Formula  Symmetry  Method  Drude plasma frequency [eV]  vF,rms [×10⁵ m/s]  Product of resistivity and mean free path [×10⁻¹⁶ Ω m²]  Minimum unscreened plasma frequency [eV]  Highest plasma frequency ωp in any direction [eV]  Best-axis ρλ [×10⁻¹⁶ Ω m²]
CaCr4C4  I4/m  r2SCAN  2.14  2.32  26.7  2.00  2.40  22.2
Rh2PdSn intermetallic  I4/mmm  r2SCAN  4.73  3.27  8.80  4.28  5.53  7.32